Computed values

Task: estimate the r²SCAN+rVV10 result for the etch step *GaF + *NH + HF(g) → *GaF-F + *NH-H (HF splitting its H-F bond over GaF and NH) on GaN(101̄0) with all outermost Ga and N atoms singly capped by F and H respectively (periodic slab with a lateral area of 0.99 nm²).
Answer: Ga-F distance at the transition state (a bond that the reaction forms) 2.02 Å, N-H distance at the transition state (a bond that the reaction forms) 1.24 Å, fluorine–hydrogen separation in the transition state for the bond that breaks 1.16 Å and TS imaginary frequency (lower bound) 485 cm-1